First-principles data

Formula	Space group	Theory	Result
Mg2ZrS4	#63	r2SCAN meta-GGA	mean atoms-in-molecules (AIM) charge on Mg 1.70 e; mean atoms-in-molecules (AIM) charge on Zr 2.19 e; mean atoms-in-molecules (AIM) charge on S -1.40 e
NiMnI4	#166	r2SCAN+U+rVV10	average volume per atom 31.8 Å3/atom